First-principles data

| Compound | Space group | System | Method | Remark | Q$_{vac}$ (equilibrium, from the most stable site) [eV] |
|---|---|---|---|---|---|
| hexagonal hafnium metal (Hf) | P6$_3$/mmc, no. 194 | Cd dissolved | RPBE on r2SCAN geometries | the same calculation in r2SCAN missed its lab check on differences between solutes | 3.03 |